{"compound": "(0001) rhombohedral Y₂Pt₆P surface", "space_group": "R3̄m", "system": "11.3 Å film", "method": "HISS", "remark": "doubtful: it includes the strain energy of another functional's geometry", "surface energy per unit area [J m-2]": 1.00}
{"compound": "(001) orthorhombic TiCo surface", "space_group": "Cmcm", "system": "6.0 Å film", "method": "HSE06 hybrid DFT", "remark": "doubtful: it includes the strain energy of another functional's geometry", "surface energy per unit area [J m-2]": 2.62}
{"compound": "α-Rb2Te", "space_group": "Pnma", "system": "(010) surface, 8.2 Å film", "method": "optB88-vdW", "remark": "doubtful: it includes the strain energy of another functional's geometry", "surface energy per unit area [J m-2]": 0.33}
{"compound": "Cs2SnCl2At2", "space_group": "I4/mmm", "system": "(100) surface, 13.9 Å film", "method": "HSE06 hybrid DFT", "surface energy per unit area [J m-2]": 0.12}
{"compound": "SrLaCo", "space_group": "Cmcm", "system": "(001) surface, 9.8 Å film", "method": "HSE06 hybrid DFT", "remark": "doubtful: it includes the strain energy of another functional's geometry", "surface energy per unit area [J m-2]": 0.48}
{"compound": "(110) tetragonal Sn₅As₄P surface", "space_group": "I4/mmm", "system": "11.3 Å film", "method": "r2SCAN meta-GGA", "surface energy per unit area [J m-2]": 0.36}
{"compound": "FrRbCu2Te2", "space_group": "Cm", "system": "(010) surface, 8.7 Å film", "method": "GGA-PBEsol", "surface energy per unit area [J m-2]": 0.40}
{"compound": "(101) tetragonal Hf₄MoPd surface", "space_group": "P4/mmm", "system": "9.4 Å film", "method": "rMS-RPBEl", "remark": "doubtful: it includes the strain energy of another functional's geometry", "surface energy per unit area [J m-2]": 2.13}